First-principles data

hybrid DFT (HSE06) gives Ni on the Ru site in Pt3Ru3MoTa in #187 (1 of 9 replaced) (remark: doubtful: it includes the strain energy of another functional's geometry) a substitution energy of 0.32 eV.
MACE-MPA-0 (machine-learned potential) gives Mo on the Ti site (site 1 of 2) in D024 Pt3Ti in #194 (1 of 8 replaced) a substitution energy of 2.64 eV.